Calculated properties

optB88-vdW//rev-vdW-DF2 run on MoOF₄ adsorbed on F-precovered Mo(110) with 10.7 F atoms per nm², 1.12 nm² cell (remark: the same calculation in rev-vdW-DF2 missed its lab check on clean surfaces; the layer rearranges into a higher form than its reference, and a lower one may exist; an adsorbed state may be short-lived; the layer has a lower arrangement that the search missed) finished: adsorption energy (negative if bound) = -2.41 eV
r²SCAN run on a Ge dangling bond (backed by two Si and one Ge) with N in place of the Ge near the interface of SiO2 on relaxed Si0.75Ge0.25(001), 0.9 Å into the Si0.75Ge0.25 from interface 1 (remark: one site in one model; one charge is only metastable; the same calculation in HSE06 missed its lab check) finished: transition level above valence band of Si0.75Ge0.25 (0/-1) = 1.03 eV, transition level above valence band of Si0.75Ge0.25 (0/-2) = 0.99 eV, transition level above valence band of Si0.75Ge0.25 (-1/-2) = 0.95 eV
ωB97M-V/SMD//B3LYP-D4 run on transition state in the aqueous oxidation of the Si-H bond of SiH(GeH3)2-H (a cluster model of SiGe) by H2SO5, 3 further explicit waters, etchant at 1 mol/L, its parts already together, one-step oxidation; at this point: Si-O forms, H-O forms, Si-H breaks, O-O breaks and H transfer (remark: probably too high, as this functional overestimates saddles with a long O-O bond) finished: Si-H Wiberg bond order (bond to the leaving group) = 0.65, intrinsic atomic orbital charge on the central Si = 0.32 e, intrinsic atomic orbital charge on the leaving H = -0.01 e, Si-O Wiberg bond order (forming bond) = 0.11
HSE06 run on monoclinic HfO₂ (space group No. 14), Mg-S pair (Mg_Hf–S_O), charge -1, spin 1/2, on the O site with 3 Hf at a mean 2.08 Å, about C1 symmetry (remark: this charge is never the stable one) finished: net spin on all the Hf atoms = 0.04 electrons, net spin on all the Mg atoms = 0.01 electrons, net spin on all the O atoms = 0.46 electrons, net spin on all the S atoms = 0.49 electrons
HSE06 run on wurtzite OZn (space group No. 186), Cu-vacancy pair (Cu_Zn–Va_O), net spin 0 μB at charge +1 and 1 μB at charge 0 (remark: one charge is never the lowest (negative U)) finished: mass-weighted displacement ΔQ between the charge states (+1/0) = 10.72 amu^½ Å, largest displacement of an atom between the charge states (+1/0) = 0.73 Å
RPBE-D3(0) on r2SCAN+rVV10 geometries run on one NH₃ molecule on suspended single-layer hexagonal BN containing an 16-atom vacancy of four rings fused as in pyrene, with 10 edge atoms each passivated by a single H, the relaxed defect's two sides differ, and one is called the upper (remark: r2SCAN+rVV10 missed its lab check on the few such cases measured) finished: adsorption energy (in its physisorption well on the way out below, negative if bound) = -0.340 eV, adsorption energy (in its physisorption well on the upper side on the way in, negative if bound) = -0.370 eV
r²SCAN run on tungsten-doped Zn₂SnO₄ (P₄₁₂₂) (W on 6.25% of Sn sites, 7.7 × 10²⁰ W atoms per cm³), periodic array of neutral dopants, at the undoped r2SCAN lattice (remark: not checked against measurements) finished: mean linear lattice strain if the cell were freed = 0.102 %, lattice strain along c if the cell were freed = 0.104 %, lattice strain perpendicular to c if the cell were freed = 0.101 %, linear lattice strain per dopant density = 1.32 Å³, calculated change in the band gap from the dopants' lattice strain alone = -0.013 eV
HSE06 ΔSCF on r2SCAN+rVV10 geometries run on a-Al₂O₃ (7.2 OH/nm²), O atom (bonded to C and Ti; one of 2 alike) of intact adsorbed Ti(OiPr)4, coverage 0.45 per nm² (remark: its lab check passed, but had no case like this; one small patch, and a learned potential made the glass; the surface is metastable, as it has a lower form; a bond of the surface opens) finished: core-level O 1s binding energy (from the vacuum level of the adsorbate-free surface, calibrated to one measured line) = 536.73 eV, core-level O 1s binding-energy shift (relative to the substrate's own line) = 0.74 eV
ωB97M-V/SMD//B3LYP-D4 run on intermediate in aqueous H₂O₂ oxidation of the Si-Si bond of SiH(SiH₃)₂-SiH₃, a silicon cluster model, 6 further explicit waters, etchant at 1 mol/L, multistep oxidation; at this point: with the bond whole finished: Si-Si Wiberg bond order (bond to the leaving group) = 0.93, intrinsic atomic orbital charge on the central Si = -0.04 e, intrinsic atomic orbital charge on the leaving Si = 0.52 e
r²SCAN run on Al₀.₆₇Sc₀.₃₃N, layered hexagonal, buckling suppressed by constraint, cation-site dopants Mg (4.17%) and Ti (4.17%), stress-free, one quasi-random Al28Sc16Ti2Mg2N48 cell (remark: not checked against measurements) finished: lattice constant a = 3.454 Å, lattice constant c = 4.294 Å
r2SCAN on r2SCAN+rVV10 geometries run on bare Co(0001), intact adsorbed BuSH, coverage 1.19 per nm² (remark: at best metastable, as a reacted form is lower) finished: work function with the adsorbate = 3.65 eV
rev-vdW-DF2 run on reaction Al(CH3CH(CH2)CH3)(Me-amd)* → Al(CH3CH(CH2)CH3)* + Me-amd* on Al/Cu-terminated η2-CuAl(001) (axes b < c < a), Me-amd: N,N'-dimethylacetamidinate (remark: this method puts whole depositions too far uphill) finished: reaction energy (each species adsorbed separately) = 0.47 eV
detailed balance with unit sticking on optB88-vdW//rev-vdW-DF2 run on N₂ on Ir(100) (remark: the same calculation in rev-vdW-DF2 missed its lab check on binding energies) finished: log10 of the desorption rate constant in s⁻¹ (200 °C) = 8.6, log10 of the desorption rate constant in s⁻¹ (300 °C) = 9.7, log10 of the desorption rate constant in s⁻¹ (400 °C) = 10.5
r²SCAN run on IrO₂ (space group No. 136), Ir-site Au finished: Bader charge of Au = 1.45 e, magnetic moment of Au = 0.38 μB, relaxation volume = 4.5 Å³, shortest Au-O distance = 1.99 Å
RPBE//rev-vdW-DF2 run on Al(C₂H₅)₂F* splitting into Al(C₂H₅)F* and C₂H₅* on the (110) facet of D0₂₃-ZrAl₃, Al-terminated finished: activation barrier from the adsorbed reactant = 0.00 eV, energy of the transition state relative to the gas-phase reactant = -0.71 eV
HSE06 on r2SCAN geometries run on amorphous GaZnO_x (Ga/Zn = 1/2), O atom (neighbours Ga at 1.86 Å (which has 5 O), Zn at 1.97 Å (4 O), Zn at 1.99 Å (4 O), Zn at 2.28 Å (3 O); 2.77 Å from the defect) at interstitial H (charge -1; as H on metal; nearest metals Zn at 1.6 Å, Ga at 2.9 Å, Zn at 3.0 Å, Zn at 3.2 Å and Ga at 3.4 Å) (remark: such values missed their lab check; a learned potential made the glass; usually not the lowest form at this charge) finished: quadrupole coupling C_Q of ¹⁷O = -3.91 MHz, field-gradient asymmetry η = 0.10
r²SCAN run on near-interface V_Si at Al₂O₃/4H-SiC(0001), 1.4 Å into the 4H-SiC from interface 2, the C face, (000-1), of 4H-SiC against Al2O3, at a site bonded to 4 C (remark: one site in one model; the defect moves or rebonds away from this site; includes a wider rearrangement of the stack; not converged with the cell's size; the same calculation in HSE06 missed its lab check) finished: effective correlation energy U (charge +1) = -0.31 eV
binary-encounter-Bethe (BEB) theory on G0W0 levels//ωB97X-D3(BJ) run on gaseous Se(OEt), name: ethoxoselenium (remark: not checked against measurements) finished: electron energy at the peak of the ionization cross section = 72 eV
LDA on r2SCAN+rVV10 geometries run on (0001) slab in vacuum with 7 cation layers cleaved from bulk wurtzite GaN (space group P6_3mc), 2×2 cell, with 3 × (OH⁻ added on the positive face and H⁺ added on the negative face), doped with 1 In for Ga per 35 Å² cell, dopants in the outermost cation layer at the polarization's negative face (remark: not checked against measurements; sensitive to the arrangement of H) finished: change on doping in the vacuum-level step (polarization's positive face minus polarization's negative face) = 0.02 eV
CCSD(T)//ωB97X-D3(BJ) run on the gas-phase dissociative ionization e⁻ + GaMe(OSiMe3) → GaMe + OSiMe3⁺ (rearranged) + 2 e⁻ (remark: not checked against measurements) finished: thermochemical threshold energy at 0 K = 9.18 eV
r²SCAN run on initially bare Cu(100), then modified (added Cl: 7.9 per nm²), recoil ejection of Cl from the surface, kick along the outward normal to the Cl atom, which has 4 Cl-Cu bonds to the surface and is outermost, 1.01 nm² cell at 0 K (remark: this method missed its lab check on differences between elements' cohesive energies) finished: frozen-atom removal energy (to take neutral Cl far away with every atom frozen) = 3.24 eV
HSE06 (relaxed in HSE06) run on O interstitial defect in a low-density amorphous InGaZnO₄ network (5.53 g cm⁻³), at a site where it rests at charge 0 as a peroxide ion, with O bonded to Zn at 2.00 Å, In at 2.16 Å, and O bonded to Zn at 2.06 Å, Zn at 2.11 Å, In at 2.28 Å (remark: a learned potential made the glass; not checked against measurements, and a related check on crystals missed; the RPA puts such levels lower in energy; one site in one model; includes a lasting rearrangement of the glass) finished: transition level below conduction band (0/-2) = 0.94 eV
r2SCAN ΔSCF on r2SCAN+rVV10 geometries run on (101) surface of α-cristobalite SiO₂ with a single-silanol density of 4.9 nm⁻², N atom (in C8H17CoN2; bonded to 2 C and Co; accepting an H bond from O; one of 2 alike) of the adsorbed product of the step O-H* + Co(iPr-amd)2 → O-Co(iPr-amd)* + HiPr-amd (iPr-amd = N,N'-diisopropylacetamidinato), coverage 0.61 per nm² (remark: its lab check passed, but had no case like this; the product may have lower forms) finished: core-level N 1s binding energy (from the vacuum level of the adsorbate-free surface, calibrated to one measured line) = 403.27 eV
r2SCAN with HSE06 band edges run on MgSe₄Zn₃ (space group No. 215), Mg-site Cu, an ordered alloy (remark: this method missed its lab check) finished: highest stable charge = 1 e, lowest stable charge = -1 e
binary-encounter-Bethe (BEB) theory on Hartree-Fock orbitals with an ωB97M-V threshold run on gaseous Cu(acac)(NMe3), name: (acetylacetonato)(trimethylamine)copper (remark: not checked against measurements; its ionization threshold is unsure) finished: electron-impact ionization rate coefficient (Maxwellian electrons, kT = 2 eV) = 8.3e-16 m³/s, electron-impact ionization rate coefficient (Maxwellian electrons, kT = 3 eV) = 5.1e-15 m³/s, electron-impact ionization rate coefficient (Maxwellian electrons, kT = 5 eV) = 3.1e-14 m³/s, electron-impact ionization rate coefficient (Maxwellian electrons, kT = 10 eV) = 1.6e-13 m³/s
r2SCAN+rVV10 run on Si₄O₅N₂ glass, reaction Si-N + HBr → Si-Br + H-N of one molecule with one Si-N bond, at one 1.73 Å bond picked as typical, with the attacked Si bonded to 3 O and 1 N, and the leaving N to 3 Si at angles of 111° and 117° to the bond, at the transition state (remark: a learned potential made the glass; the highest of 2 saddles; the attacked bond doesn't fully break) finished: imaginary wavenumber with the rest of the glass held still = 1107 cm-1, distance from the attacked Si to the leaving N = 1.80 Å, distance from the attacked Si to the molecule's Br = 3.44 Å, distance from the molecule's Br to the transferred H = 1.83 Å, distance from the leaving N to the transferred H = 1.35 Å
r²SCAN run on amorphous InZnO_x (In/Zn = 1/2), Zn atom (with a share of the trapped electrons; neighbours O at 1.94, 1.97 and 2.07 Å; nearest metal Zn at 2.51 Å; 1.54 Å from the defect) at an O vacancy (charge 0; the missing O was bonded to 2 In and 2 Zn; nearest metals Zn at 1.5 Å, Zn at 1.6 Å, In at 2.3 Å, In at 2.6 Å and Zn at 2.9 Å) (remark: not checked against measurements; a learned potential made the glass; with the core hole its sign may differ) finished: initial-state Zn 1s binding-energy shift (relative to its element's mean in the defect-free film) = 1.04 eV, initial-state Zn 1s binding-energy shift (relative to the same atom without the defect) = 0.76 eV
r2SCAN on a learned potential's geometries run on single N atom inserted into amorphous TaC, mean over cells (remark: a learned potential made the glass; too high, as those sites weren't relaxed in DFT) finished: median energy of its other sites above the most stable = 3.56 eV
rev-vdW-DF2 run on RuF₅(ad) → RuF₄(ad) + F(ad) on RuSi(110) (CsCl prototype, Ru/Si-terminated) with CH₃ precoverage 7.2 nm⁻², 0.97 nm² cell (remark: the saddle has no imaginary mode on a rigid slab; the surface itself rearranges; the layer rearranges into a higher form than its reference, and a lower one may exist; the saddle is mainly another motion than the bond's breaking) finished: Ru-F distance in the transition state (breaking bond) = 2.30 Å, net Bader charge on the adsorbate in the transition state = -2.26 e, zero-point correction to the forward barrier = -0.05 eV
LDA + Landauer transport run on Co substituted on the Si site at the CoSi₂ (fluorite) Σ9 (221)[11̄0] symmetric tilt boundary, 2.36 solute atoms per nm² (remark: the same calculation in r2SCAN missed its lab check on pure metals' clean boundaries; a lower, rearranged form isn't counted; what a magnetic solute adds depends strongly on the functional; the functionals differ on the solute's moment; may not be converged; its magnetic state is unsure) finished: specific resistance of one spin channel alone (spin up) = 5.30 fΩ m², specific resistance of one spin channel alone (spin down) = 5.30 fΩ m²
r²SCAN run on GaP (space group No. 216), Ni_i at the P core of the full 60° dislocation, Burgers vector 1/2⟨110⟩, line along ⟨110⟩, glide plane (111), core structure: glide set, with a 5/7 ring and a single period, one defect per 15.4 Å of line (remark: not checked against measurements) finished: transition level above the bulk valence band (+2/0, at the core) = 0.54 eV, transition level above the bulk valence band (+1/0, in the bulk) = 0.22 eV
r2SCAN on r2SCAN+rVV10 geometries run on Ta₂O₅ glass, one Kr atom, at one cell's bottleneck, in a ring of 8 Ta and 8 O atoms, centred 1.63 Å from the nearest atom of the undisturbed glass, closest contact Kr to O 2.58 Å (remark: not checked against measurements; a learned potential made the glass; bonds of the glass change) finished: barrier to permeation (highest point of the easiest path through the glass, relative to the free gas) = 4.08 eV, barrier to diffusion (highest point of the easiest path through the glass, relative to the lowest site) = 3.21 eV